Task: estimate the scalar-relativistic r2SCAN result for the Mo + W system (two neutral atoms in free space) (interaction energy as a fraction of the bare internuclear repulsion, lowest state identified) (remark: not checked against measurements; lacks spin-orbit coupling, which matters here).
Answer: screening function (1.8 Å apart) -8.23e-05 and screening function (2 Å apart) -0.000142

Q: What does scalar-relativistic r2SCAN give for an isolated pair of neutral N and Zn atoms (lowest electronic state found, the interaction energy over the bare nuclei's repulsion) (remark: not checked against measurements)?
A: The screening function (0.125 Å apart) is 0.416, the screening function (0.15 Å apart) is 0.360, the screening function (0.2 Å apart) is 0.272, the screening function (0.25 Å apart) is 0.211, the screening function (0.3 Å apart) is 0.169 and the screening function (0.35 Å apart) is 0.139.

Task: estimate the scalar-relativistic r2SCAN result for an isolated pair of neutral B and Sc atoms (lowest electronic state found, the interaction energy over the bare nuclei's repulsion) (remark: not checked against measurements).
Answer: screening function (0.35 Å apart) 0.165, screening function (0.4 Å apart) 0.136, screening function (0.45 Å apart) 0.113, screening function (0.5 Å apart) 0.0960, screening function (0.6 Å apart) 0.0694 and screening function (0.7 Å apart) 0.0479

Task: estimate the scalar-relativistic r2SCAN result for the Mn + Ga system (two neutral atoms in free space) (interaction energy as a fraction of the bare internuclear repulsion, lowest state identified) (remark: not checked against measurements).
Answer: screening function (0.6 Å apart) 0.0356, screening function (0.7 Å apart) 0.0244, screening function (0.8 Å apart) 0.0172, screening function (0.9 Å apart) 0.0121, screening function (1 Å apart) 0.00844 and screening function (1.1 Å apart) 0.00591

Task: estimate the scalar-relativistic r2SCAN result for the Fe + Hf system (two neutral atoms in free space) (interaction energy as a fraction of the bare internuclear repulsion, lowest state identified) (remark: not checked against measurements; lacks spin-orbit coupling, which matters here).
Answer: screening function (1 Å apart) 0.00435, screening function (1.1 Å apart) 0.00274, screening function (1.2 Å apart) 0.00167, screening function (1.3 Å apart) 0.000946, screening function (1.4 Å apart) 0.000475 and screening function (1.5 Å apart) 0.000178

Q: What does scalar-relativistic r2SCAN give for the Cr + Hf system (two neutral atoms in free space) (interaction energy as a fraction of the bare internuclear repulsion, lowest state identified) (remark: not checked against measurements; lacks spin-orbit coupling, which matters here)?
A: The screening function (1.6 Å apart) is 0.000216, the screening function (1.8 Å apart) is 5.27e-06 and the screening function (2 Å apart) is -6.01e-05.

Task: estimate the scalar-relativistic r2SCAN result for the Cl + Bi system (two neutral atoms in free space) (interaction energy as a fraction of the bare internuclear repulsion, lowest state identified) (remark: not checked against measurements; lacks spin-orbit coupling, which matters here).
Answer: screening function (1.6 Å apart) 0.00109, screening function (1.8 Å apart) 0.000330, screening function (2 Å apart) -8.04e-05 and screening function (2.2 Å apart) -0.000284

Q: What does scalar-relativistic r2SCAN give for the B + Te system (two neutral atoms in free space) (interaction energy as a fraction of the bare internuclear repulsion, lowest state identified) (remark: not checked against measurements)?
A: The screening function (0.45 Å apart) is 0.0930, the screening function (0.5 Å apart) is 0.0778, the screening function (0.6 Å apart) is 0.0540, the screening function (0.7 Å apart) is 0.0377, the screening function (0.8 Å apart) is 0.0268 and the screening function (0.9 Å apart) is 0.0194.

Q: What does scalar-relativistic r2SCAN give for an isolated pair of neutral Ni and Lu atoms (lowest electronic state found, the interaction energy over the bare nuclei's repulsion) (remark: not checked against measurements)?
A: The screening function (1.3 Å apart) is 0.00113, the screening function (1.4 Å apart) is 0.000662, the screening function (1.5 Å apart) is 0.000344, the screening function (1.6 Å apart) is 0.000135, the screening function (1.8 Å apart) is -9.52e-05 and the screening function (2 Å apart) is -0.000193.

Q: What does scalar-relativistic r2SCAN give for an isolated pair of neutral B and I atoms (lowest electronic state found, the interaction energy over the bare nuclei's repulsion) (remark: not checked against measurements)?
A: The screening function (1.1 Å apart) is 0.0113, the screening function (1.2 Å apart) is 0.00775, the screening function (1.3 Å apart) is 0.00499, the screening function (1.4 Å apart) is 0.00290, the screening function (1.5 Å apart) is 0.00134 and the screening function (1.6 Å apart) is 0.000193.

Task: estimate the scalar-relativistic r2SCAN result for an isolated pair of neutral Cu and Os atoms (lowest electronic state found, the interaction energy over the bare nuclei's repulsion) (remark: not checked against measurements; lacks spin-orbit coupling, which matters here).
Answer: screening function (1.6 Å apart) 0.000357, screening function (1.8 Å apart) 6.2e-05, screening function (2 Å apart) -8.01e-05 and screening function (2.2 Å apart) -0.000137

Q: What does scalar-relativistic r2SCAN give for an isolated pair of neutral Ne and Cr atoms (lowest electronic state found, the interaction energy over the bare nuclei's repulsion) (remark: not checked against measurements)?
A: The screening function (0.125 Å apart) is 0.423, the screening function (0.15 Å apart) is 0.368, the screening function (0.2 Å apart) is 0.280, the screening function (0.25 Å apart) is 0.218, the screening function (0.3 Å apart) is 0.176 and the screening function (0.35 Å apart) is 0.145.

Q: What does scalar-relativistic r2SCAN give for the N + Ag system (two neutral atoms in free space) (interaction energy as a fraction of the bare internuclear repulsion, lowest state identified) (remark: not checked against measurements)?
A: The screening function (0.45 Å apart) is 0.0870, the screening function (0.5 Å apart) is 0.0718, the screening function (0.6 Å apart) is 0.0473, the screening function (0.7 Å apart) is 0.0308, the screening function (0.8 Å apart) is 0.0203 and the screening function (0.9 Å apart) is 0.0137.

Q: What does scalar-relativistic r2SCAN give for the He + Pd system (two neutral atoms in free space) (interaction energy as a fraction of the bare internuclear repulsion, lowest state identified) (remark: not checked against measurements)?
A: The screening function (0.3 Å apart) is 0.184, the screening function (0.35 Å apart) is 0.149, the screening function (0.4 Å apart) is 0.119, the screening function (0.45 Å apart) is 0.0957, the screening function (0.5 Å apart) is 0.0771 and the screening function (0.6 Å apart) is 0.0509.

Task: estimate the scalar-relativistic r2SCAN result for the Lu + Hf system (two neutral atoms in free space) (interaction energy as a fraction of the bare internuclear repulsion, lowest state identified) (remark: not checked against measurements).
Answer: screening function (0.9 Å apart) 0.00522 and screening function (1 Å apart) 0.00343

Q: What does scalar-relativistic r2SCAN give for the K + Ru system (two neutral atoms in free space) (interaction energy as a fraction of the bare internuclear repulsion, lowest state identified) (remark: not checked against measurements)?
A: The screening function (0.6 Å apart) is 0.0427, the screening function (0.7 Å apart) is 0.0299, the screening function (0.8 Å apart) is 0.0203, the screening function (0.9 Å apart) is 0.0137, the screening function (1 Å apart) is 0.00941 and the screening function (1.1 Å apart) is 0.00660.

Q: What does scalar-relativistic r2SCAN give for the Na + Pd system (two neutral atoms in free space) (interaction energy as a fraction of the bare internuclear repulsion, lowest state identified) (remark: not checked against measurements)?
A: The screening function (0.5 Å apart) is 0.0678, the screening function (0.6 Å apart) is 0.0456, the screening function (0.7 Å apart) is 0.0318, the screening function (0.8 Å apart) is 0.0226, the screening function (0.9 Å apart) is 0.0162 and the screening function (1 Å apart) is 0.0115.

Q: What does scalar-relativistic r2SCAN give for the B + Si system (two neutral atoms in free space) (interaction energy as a fraction of the bare internuclear repulsion, lowest state identified) (remark: not checked against measurements)?
A: The screening function (0.7 Å apart) is 0.0543, the screening function (0.8 Å apart) is 0.0405, the screening function (0.9 Å apart) is 0.0305, the screening function (1 Å apart) is 0.0225, the screening function (1.1 Å apart) is 0.0158 and the screening function (1.2 Å apart) is 0.0103.

Q: What does scalar-relativistic r2SCAN give for an isolated pair of neutral Li and Mg atoms (lowest electronic state found, the interaction energy over the bare nuclei's repulsion) (remark: not checked against measurements)?
A: The screening function (0.05 Å apart) is 0.724, the screening function (0.07 Å apart) is 0.652, the screening function (0.1 Å apart) is 0.561, the screening function (0.125 Å apart) is 0.496, the screening function (0.15 Å apart) is 0.439 and the screening function (0.2 Å apart) is 0.348.

Task: estimate the scalar-relativistic r2SCAN result for the Kr + In system (two neutral atoms in free space) (interaction energy as a fraction of the bare internuclear repulsion, lowest state identified) (remark: not checked against measurements).
Answer: screening function (0.3 Å apart) 0.124, screening function (0.35 Å apart) 0.0985, screening function (0.4 Å apart) 0.0796, screening function (0.45 Å apart) 0.0630, screening function (0.5 Å apart) 0.0507 and screening function (0.6 Å apart) 0.0346

Q: What does scalar-relativistic r2SCAN give for an isolated pair of neutral Mg and Si atoms (lowest electronic state found, the interaction energy over the bare nuclei's repulsion) (remark: not checked against measurements)?
A: The screening function (0.1 Å apart) is 0.513, the screening function (0.125 Å apart) is 0.450, the screening function (0.15 Å apart) is 0.399, the screening function (0.2 Å apart) is 0.315, the screening function (0.25 Å apart) is 0.248 and the screening function (0.3 Å apart) is 0.198.

Task: estimate the scalar-relativistic r2SCAN result for the Xe + Cs system (two neutral atoms in free space) (interaction energy as a fraction of the bare internuclear repulsion, lowest state identified) (remark: not checked against measurements).
Answer: screening function (2.4 Å apart) 0.000300, screening function (2.6 Å apart) 0.000180, screening function (2.8 Å apart) 0.000106, screening function (3 Å apart) 6.16e-05, screening function (3.25 Å apart) 3.04e-05 and screening function (3.5 Å apart) 1.48e-05

Q: What does scalar-relativistic r2SCAN give for the Li + N system (two neutral atoms in free space) (interaction energy as a fraction of the bare internuclear repulsion, lowest state identified) (remark: not checked against measurements)?
A: The screening function (0.6 Å apart) is 0.0707, the screening function (0.7 Å apart) is 0.0529, the screening function (0.8 Å apart) is 0.0408, the screening function (0.9 Å apart) is 0.0313, the screening function (1 Å apart) is 0.0234 and the screening function (1.1 Å apart) is 0.0163.

Task: estimate the scalar-relativistic r2SCAN result for the Tc + Lu system (two neutral atoms in free space) (interaction energy as a fraction of the bare internuclear repulsion, lowest state identified) (remark: not checked against measurements).
Answer: screening function (0.8 Å apart) 0.0107, screening function (0.9 Å apart) 0.00705 and screening function (1 Å apart) 0.00463

Q: What does scalar-relativistic r2SCAN give for an isolated pair of neutral He atoms (lowest electronic state found, the interaction energy over the bare nuclei's repulsion) (remark: this method missed its lab check on noble gases' repulsion below 80 eV)?
A: The screening function (0.25 Å apart) is 0.383, the screening function (0.3 Å apart) is 0.340, the screening function (0.35 Å apart) is 0.309, the screening function (0.4 Å apart) is 0.282, the screening function (0.45 Å apart) is 0.257 and the screening function (0.5 Å apart) is 0.235.

Task: estimate the scalar-relativistic r2SCAN result for the Cl + Cr system (two neutral atoms in free space) (interaction energy as a fraction of the bare internuclear repulsion, lowest state identified) (remark: not checked against measurements).
Answer: screening function (0.5 Å apart) 0.0717, screening function (0.6 Å apart) 0.0507, screening function (0.7 Å apart) 0.0356, screening function (0.8 Å apart) 0.0240, screening function (0.9 Å apart) 0.0163 and screening function (1 Å apart) 0.0115

Task: estimate the scalar-relativistic r2SCAN result for the Cr + Sb system (two neutral atoms in free space) (interaction energy as a fraction of the bare internuclear repulsion, lowest state identified) (remark: not checked against measurements).
Answer: screening function (0.7 Å apart) 0.0246, screening function (0.8 Å apart) 0.0175, screening function (0.9 Å apart) 0.0128, screening function (1 Å apart) 0.00946, screening function (1.1 Å apart) 0.00691 and screening function (1.2 Å apart) 0.00494

Q: What does scalar-relativistic r2SCAN give for the C + As system (two neutral atoms in free space) (interaction energy as a fraction of the bare internuclear repulsion, lowest state identified) (remark: not checked against measurements)?
A: The screening function (0.9 Å apart) is 0.0166, the screening function (1 Å apart) is 0.0107, the screening function (1.1 Å apart) is 0.00614, the screening function (1.2 Å apart) is 0.00283, the screening function (1.3 Å apart) is 0.000516 and the screening function (1.4 Å apart) is -0.00102.

Q: What does scalar-relativistic r2SCAN give for the C + Ta system (two neutral atoms in free space) (interaction energy as a fraction of the bare internuclear repulsion, lowest state identified) (remark: not checked against measurements; lacks spin-orbit coupling, which matters here)?
A: The screening function (1.4 Å apart) is -0.000300 and the screening function (1.5 Å apart) is -0.000880.

Q: What does scalar-relativistic r2SCAN give for the N + Ar system (two neutral atoms in free space) (interaction energy as a fraction of the bare internuclear repulsion, lowest state identified) (remark: not checked against measurements)?
A: The screening function (0.8 Å apart) is 0.0331, the screening function (0.9 Å apart) is 0.0217, the screening function (1 Å apart) is 0.0143, the screening function (1.1 Å apart) is 0.00961, the screening function (1.2 Å apart) is 0.00673 and the screening function (1.3 Å apart) is 0.00497.

Q: What does scalar-relativistic r2SCAN give for an isolated pair of neutral Zr and Lu atoms (lowest electronic state found, the interaction energy over the bare nuclei's repulsion) (remark: not checked against measurements; r2SCAN's free Zr atom has a configuration that isn't the lowest in CCSD(T))?
A: The screening function (1.8 Å apart) is 0.000187, the screening function (2 Å apart) is 3.41e-05, the screening function (2.2 Å apart) is -4.09e-05 and the screening function (2.4 Å apart) is -9.15e-05.

Task: estimate the scalar-relativistic r2SCAN result for the Y + Xe system (two neutral atoms in free space) (interaction energy as a fraction of the bare internuclear repulsion, lowest state identified) (remark: not checked against measurements).
Answer: screening function (1.4 Å apart) 0.00314, screening function (1.5 Å apart) 0.00241, screening function (1.6 Å apart) 0.00185, screening function (1.8 Å apart) 0.00107, screening function (2 Å apart) 0.000613 and screening function (2.2 Å apart) 0.000346